Si–O bond cleavage in Si(OH)2F-OSiH3 (a cluster model of SiO2) by H2PO4⁻ in aqueous solution, 3 added explicit waters, c(etchant) = 1 mol/L, along the associative path by PBE0-D3(BJ)/SMD//B3LYP-D4 (remark: this method missed its lab check) => Δ‡G at 25 °C (greatest increase from the reactants or any preceding local minimum) 47.5 kJ mol⁻¹, log10 of the pseudo-first-order Eyring rate constant per bond in s⁻¹ at 25 °C and 1 mol/L etchant 4.5
Si–O bond cleavage in SiF3-OSiH3 (a cluster model of SiO2) by HF2⁻ in aqueous solution, 3 added explicit waters, c(etchant) = 1 mol/L, along the associative path by DLPNO-CCSD(T)/CBS//B3LYP-D4 plus ωB97M-V/SMD solvation (remark: this method missed its lab check; rough, as its top isn't a saddle) => Δ‡G at 25 °C (greatest increase from the reactants or any preceding local minimum) 30.8 kJ mol⁻¹, log10 of the pseudo-first-order Eyring rate constant per bond in s⁻¹ at 25 °C and 1 mol/L etchant 7.4
aqueous cleavage of the Si-O bond of Si(OSi(OH)3)(OH)2-OSi(OH)3 (a cluster model of SiO2) by water, associative mechanism, in pure water, 3 extra water molecules treated explicitly by ωB97M-V/C-PCM//B3LYP-D4 (remark: this method missed its lab check) => Δ‡G at 25 °C (greatest increase from the reactants or any preceding local minimum) 87.5 kJ mol⁻¹, log10 of the pseudo-first-order Eyring rate constant per bond in s⁻¹ at 25 °C in pure water -2.5
the aqueous cleavage of the Si-O bond of Si(OH)3-OH by HF with acetic acid, 3 further explicit waters, etchant at 1 mol/L, its parts already together, associative path by ωB97M-V/SMD//B3LYP-D4 (remark: this method missed its lab check) => Δ‡G at 25 °C (greatest increase from the reactants or any preceding local minimum) 48.8 kJ mol⁻¹, common logarithm of the transition-state theory (TST) rate per bond per second with 1 molar pre-associated etchant at 25 °C 4.2
breaking of the Sn-O bond in a cluster model of SnO2, Sn(OH)3-OSn(OH)3, on reaction with F⁻ in the aqueous phase, with 2 extra explicit water molecules and 1 M etchant, route where the new group first attaches to the metal by r2SCAN-D4/SMD//B3LYP-D4 (remark: this method missed its lab check; the metal has fewer neighbors than in many solids, so may react far more easily than its film; the metal may hold too few waters; ωB97M-V's barriers on metals are below measured ones; forms with a further bridge, which can be much lower, were left out) => Δ‡G at 25 °C (greatest increase from the reactants or any preceding local minimum) 44.4 kJ mol⁻¹, log10 of the pseudo-first-order Eyring rate constant per bond in s⁻¹ at 25 °C and 1 mol/L etchant 5.0
aqueous cleavage of the Si-O bond of Si(CH2NH2)(OH)2-OSiH3 (a cluster model of a low-k film or a silane's monolayer) by water, associative mechanism, in pure water, 3 extra water molecules treated explicitly by LC-ωPBE-D3(BJ)/SMD//B3LYP-D4 (remark: this method missed its lab check) => Δ‡G at 25 °C (greatest increase from the reactants or any preceding local minimum) 53.6 kJ mol⁻¹, log10 of the pseudo-first-order Eyring rate constant per bond in s⁻¹ at 25 °C in pure water 3.4
H3PO4-assisted hydrolysis of the Si–O bond in the SiO2 cluster model Si(OSiH3)(OH)2-OSiH3 in aqueous solution, 3 additional explicit H₂O, etchant at 1 mol L⁻¹, alternative pathway (associative) rather than the lowest found by r2SCAN-D4/SMD//B3LYP-D4 (remark: this method missed its lab check) => Δ‡G at 25 °C (greatest increase from the reactants or any preceding local minimum) 75.0 kJ mol⁻¹
HF-promoted aqueous Si–F hydrolysis in Si(SiH3)3–F (a model cluster for Si after halogen etching), with 3 extra explicit water molecules and 1 M etchant, via a direct route with no adduct, other than the lowest route identified by ωB97M-V/SMD//B3LYP-D4 (remark: this method missed its lab check) => Δ‡G at 25 °C (greatest increase from the reactants or any preceding local minimum) 75.7 kJ mol⁻¹